First-principles data

P42/nmc Hf₀.₅Zr₀.₅O₂ containing 3.12 cation% Al, 3.12 cation% Gd and compensating vacancies on 1.56% of O sites, stress-free, one quasi-random Hf15Zr15AlGdO63 cell by r2SCAN+rVV10 (remark: not checked against measurements) -> orientationally averaged ε_∞ 4.83
hydroxylated m-HfO₂(1̄11) slab with 2.3 singly coordinated and 2.3 bridge-bonded OH groups per nm² of surface, F atom (bonded to C, and to Hf of the surface) of intact adsorbed CH2F2, coverage 0.76 per nm² by r2SCAN+rVV10 -> d(F–C) 1.40 angstrom, adsorbate–substrate bond distance d(F–Hf) 2.37 angstrom, vertical distance above the highest heavy atom of the adsorbate-free surface 0.5 angstrom
α-cristobalite SiO2(101) with 4.9 single silanols per nm², loss peak (mostly the antisymmetric C-H stretch of CH2 bonded to two C) in the infrared difference spectrum (after less before, reacting groups only, field normal to the surface, 20 cm-1 line width) of the step O-Ru(EtCp)* + N2H4 → O-Ru(NHNH2)* + EtCpH (earlier: Ru(EtCp)(dmpd) binds at O-H and loses dmpd as Hdmpd; dmpd = 2,4-dimethylpentadienyl), 1.6 nm² cell by r2SCAN+rVV10 (remark: such values missed their lab check in r2SCAN+rVV10; the product may have lower forms) -> harmonic wavenumber 3033 cm-1
cadmium sulfide (P6₃mc), O substituting for S at the I2 intrinsic stacking fault on (0001), charge 0 by r²SCAN -> Bader charge of O at the site nearest the fault plane -1.20 e, d_NN(O), site closest to fault plane 2.25 angstrom, QTAIM charge of O at a site remote from the fault -1.21 e, nearest-neighbor distance of O far from the fault 2.249 angstrom, defect relaxation volume away from the fault, in the bulk-like region -22.8 Å^3
B1 magnesium oxide, diffusion of the N(O)-Va(O) complex, path: the lowest for long-range travel, charge -1 by r²SCAN (remark: a rival form or path lies close; not checked against measurements) -> migration volume ΔV_m = ∂E_m/∂P 9.0 Å^3, rate of change of the diffusion barrier with equibiaxial tensile strain in the (001) plane, lowest value over orientations -235 meV/%, strain derivative of the migration barrier for biaxial strain in the (001) plane (tensile positive), maximum over orientations -78 meV/%, lower limit over orientations of the slope of hopping barrier versus tensile strain, uniaxial loading along [110] -208 meV/%, maximum strain derivative of the migration barrier over orientations, uniaxial stress along [110] (tensile strain positive) -16 meV/%
cyclo[C(CH₃)CH₂CH₂CH₂CH₂] ring on Al-terminated D0₂₃-structured ZrAl₃(110) by RPBE//rev-vdW-DF2 (remark: the same calculation in rev-vdW-DF2 missed its lab check) -> formation energy relative to CH₄(g) and H₂(g) 5.77 eV
Si₃₆O₇₅H₆ model of amorphous SiO₂ with a 1:6 OH-to-Si ratio, reaction Si-O + CH3OH → Si-OCH3 + H-O of one molecule with one Si-O bond, at one 1.63 Å bond picked for a low transition state, with the attacked Si bonded to 4 O, and the leaving O to 2 Si at an angle of 138° to the bond, with the molecule beside it, before it reacts by r2SCAN+rVV10 (remark: the glass is a bond-switching model) -> Si(attacked)–O(leaving) distance 1.64 angstrom, distance of the molecule's oxygen atom from the attacked silicon atom 5.03 angstrom, r(O_mol···H_transferred) 0.97 angstrom, r(leaving O···transferred H) 5.59 angstrom
zinc-blende gallium arsenide (F4̄3m), complex of a Ga-on-As antisite and a Ga-on-As antisite, charge +1, spin 1/2, about Cs symmetry by DD-PBE0 on HSE06 geometries (remark: the ground state is unsure) -> total spin-up minus spin-down population of the As atoms 0.43 electrons, total spin-up minus spin-down population of the Ga atoms 0.57 electrons
reaction Ni(Cp)* → Ni* + (Cp)* on Al-terminated NiAl(100) by harmonic transition-state theory on r2SCAN+rVV10//rev-vdW-DF2 (remark: the same calculation in rev-vdW-DF2 missed its lab check on barriers; a much lower path may exist; the saddle is mainly another motion than the bond's breaking) -> base-10 logarithm of the forward reaction rate constant in s⁻¹ at 200 °C -0.7, base-10 logarithm of the forward reaction rate constant in s⁻¹ at 300 °C 1.6, base-10 logarithm of the forward reaction rate constant in s⁻¹ at 400 °C 3.2, log10 of the reverse rate constant in s⁻¹ at 300 °C, per site at unit coverages 4.7
hydroxylated (1̄11) facet of m-ZrO₂ bearing 2.3 terminal and 2.3 bridging OH groups plus 2.3 adsorbed H₂O per nm², Ga atom (in C2H6Ga; bonded to 2 C, and to 2 O of the surface) of the adsorbed product of the step O-H* + GaMe3 → O-GaMe2* + CH4, coverage 0.75 per nm² by r2SCAN ΔSCF on r2SCAN+rVV10 geometries (remark: not checked against measurements; the product may have lower forms) -> Ga 2p3/2 CLS (ref. Ga bound to 3 C in GaMe3 gas) -1.46 eV, initial-state contribution to the Ga 2p3/2 core-level binding-energy shift relative to Ga bonded to 3 C in gaseous GaMe3 -0.53 eV, screening part of the Ga 2p3/2 shift with respect to Ga bonded to 3 C in gaseous trimethylgallium -0.93 eV
cubic diamond (carbon), complex of substitutional Al and substitutional N, charge -1, spin 1/2, about Cs symmetry, nucleus: C with 4 C at 1.49 to 1.55 Å, 1.49 Å from the atom with the most spin, mean of 2 alike by HSE06 -> smallest-magnitude principal component of the carbon-13 HFC tensor -23.6 MHz, middle principal component of the carbon-13 HFC tensor (ordered by magnitude) -26.0 MHz, ¹³C hyperfine principal value A_zz (largest in magnitude) -26.9 MHz, core-polarization contribution to the ¹³C isotropic hyperfine coupling constant 3.12 MHz
Rh-for-Pt substitution with an adjacent Se vacancy in isolated monolayer 1T-PtSe₂ by rev-vdW-DF2 (remark: depends on the cell's size; a lower bound, as the guest's own compounds aren't counted; not checked against measurements) -> E_f (q = 0, Pt-rich, μ_Rh = μ(fcc Rh)) 1.58 eV, E_f (q = 0, Se-rich, μ_Rh = μ(fcc Rh)) 1.14 eV
β-Si₃N₄(0001) terminated with 6.0 NH₂/nm² and 6.0 NH/nm², etch step (*N)2Si(OH)2 + H2O(g) + NH3(g) → (*N)Si(OH)3 + *NH + NH3(g) (H2O breaking the Si-N back bond, with NH3 as the proton's relay; once the site has reacted with 1 H2O; the site also has a dative bond to *NH2), 1.50 nm² cell by rev-vdW-DF2//r2SCAN+rVV10 (remark: r2SCAN+rVV10 missed its lab check on barriers; a barrierless path may exist; a higher saddle may lie on the way; a lower path may exist; other bonds change too; the saddle covers only a later part of the step) -> activation barrier relative to the adsorbed state 2.57 eV, relative energy of the transition state, with the separated reactants as zero 1.66 eV
polar orthorhombic (Pca21) Hf₀.₅Zr₀.₅O₂ with Ga on 12.5% of the cation sites and compensating vacancies on 3.12% of the O sites, clamped to the polar phase's (111) plane at 0% biaxial strain, in its own lowest orientation, one quasi-random Hf14Zr14Ga4O62 cell by LDA (remark: not checked against measurements) -> shortest cell edge in the pseudocubic setting 4.971 angstrom, middle pseudocubic lattice parameter 5.026 angstrom, longest pseudocubic lattice constant 5.189 angstrom
single Zr atom on freestanding monolayer 1H-WS₂ with one W and its six coordinating S atoms removed by HSE06+rVV10 on r2SCAN+rVV10 geometries (remark: the same calculation in r2SCAN+rVV10 missed its lab check; the empty opening is metastable) -> binding energy at the most stable site, relative to the free atom (positive = bound) 9.23 eV, saddle-point energy for passing through, measured from the free-atom limit -8.99 eV, most favorable site energy, adatom on the perfect sheet as reference -6.89 eV, transition-state energy of through-layer migration, adatom on the pristine layer as reference -6.64 eV
ordered Mg₀.₇₅Cd₀.₂₅Te (P4̄3m), Cr-on-Cd substitution, an ordered alloy by r2SCAN+rVV10 -> no. of unpaired electrons for defect charge +1 3, no. of unpaired electrons for defect charge 0 4, no. of unpaired electrons for defect charge -1 5, μ_Cr in the PAW sphere at defect charge state q = +1 3.07 μB, μ_Cr in the PAW sphere at defect charge state q = 0 3.42 μB, μ_Cr in the PAW sphere at defect charge state q = -1 3.78 μB
2H-WSe2 (P63/mmc), interstitial Mo by HSE06 (remark: a lower state may be missing; less sure for a partly filled d or f shell; this method missed its lab check) -> (+/2+) charge transition level above the VBM 0.47 eV, (+/2+) charge transition level below the CBM 1.04 eV, (0/+) charge transition level above the VBM 1.24 eV, (0/+) charge transition level below the CBM 0.27 eV
oxidative addition step Ir(acac)(CO) (g) + HBr (g) → IrH(acac)Br(CO) (g), acac: acetylacetonate by ωB97X-D3(BJ) -> ΔS_rxn at 298 K and 1 bar -144.9 J/(mol K), zero-point energy correction to the reaction enthalpy 9.0 kJ/mol
regular Ge-O bond near the HfO₂/Ge(001) interface, 0.0 Å into the Ge from interface 1, the upper (001) face of Ge against HfO2, total charge 0, reaction: Ge-O + H2 → Ge-H + H-O by r2SCAN + harmonic transition-state theory (remark: one path at one site in one model; the bonds that change differ from those named; an end point may not be fully relaxed; only H's modes are counted; no tunnelling; not checked against measurements) -> ratio of forward rate constants for H and D, k_f(H)/k_f(D), at 125 °C 2.4, ratio of forward rate constants for H and D, k_f(H)/k_f(D), at 400 °C 2.1, factor by which the reverse reaction is faster with hydrogen than with deuterium at 125 °C 3.8, factor by which the reverse reaction is faster with hydrogen than with deuterium at 400 °C 2.4
Sb monomer at an A step (square microfacet) on Re(0001) by PBEsol (remark: the same calculation in r2SCAN+rVV10 missed its lab check on barriers) -> activation energy for adatom hopping on the upper terrace 0.100 eV, hop barrier for an adatom attached at the step's foot, moving along the step 0.851 eV, step-descent barrier by hopping, from the upper step edge 0.397 eV, excess energy of the hop-down transition state over the terrace-hop transition state 0.340 eV, descent saddle-point energy for the exchange mechanism, relative to the upper-edge adsorption site 0.751 eV, Ehrlich–Schwoebel barrier for exchange (step-descent saddle energy minus terrace saddle energy) 0.694 eV
a 3-atom Co cluster on bare rutile TiO2(110), lowest form found, unreacted with the surface by rev-vdW-DF2 (remark: the same calculation in r2SCAN+rVV10 missed its lab check; an atom lies within the surface; the lowest form lies wholly beneath the top layer; another search's cluster is lower in this method; depends on the slab's thickness) -> energy gain per atom on clustering of isolated adatoms (positive if clustering is favorable) -0.15 eV, energy required to detach a single atom from the cluster onto the bare surface as an isolated adatom -0.21 eV, excess energy per atom relative to the bulk metal 2.02 eV, average binding energy per atom of the supported cluster, free-atom reference (positive = bound) 3.15 eV
amorphous In-Ga-O with In:Ga = 1:5, O atom (bonded to 3 Ga; 2.69 Å from the defect) at an O vacancy holding one H (charge -1; as H on metal; the missing O was bonded to 1 In and 2 Ga; nearest metals Ga at 1.4 Å, Ga at 1.6 Å, In at 2.4 Å, Ga at 2.9 Å and Ga at 3.4 Å) by LAK on r2SCAN geometries (remark: such values missed their lab check; a learned potential made the glass; metals trap two of the electrons, and in HSE06 such forms are almost never as stable as charge +1) -> ¹⁷O NMR quadrupolar coupling parameter C_Q 5.35 MHz
(2×1)-reconstructed Ge(100) surface with each dimer atom capped by a single Br, etch step (*Ge)2(*GeBr)GeBr + H2O(g) + H2O(g) → (*Ge)2(*GeBr)Ge(OH) + HBr(g) + H2O(g) (H2O replacing Br, with a second H2O as the proton's relay), 1.28 nm² cell by r2SCAN+rVV10 (remark: its k-points omit Γ, so the gap may be too wide) -> highest occupied orbital energy of the initial slab on the absolute vacuum scale -6.04 eV, LUMO level of the slab before the etch step (E_vac = 0) -4.78 eV, highest occupied energy level of the slab relative to vacuum after the reaction step and removal of any gaseous product -5.97 eV, vacuum-referenced energy of the slab's lowest unoccupied state after reaction and desorption of any volatile product -4.69 eV
intermetallic Os₂Al₃ (I4/mmm), isolated 0.36 nm thick (101) slab, 6 atomic layers, both faces Al-terminated and cut 0.59 Å above the next Al layer, 300 K, current along [1-1-1] by RPBE on rescaled r2SCAN geometries (remark: not checked against measurements) -> ballistic conductance per unit width at E − E_F = -0.2 eV 0.968 G₀/nm, ballistic conductance per unit width at E − E_F = -0.1 eV 1.08 G₀/nm, ballistic conductance per unit width at E − E_F = +0.1 eV 1.40 G₀/nm, ballistic conductance per unit width at E − E_F = +0.2 eV 1.07 G₀/nm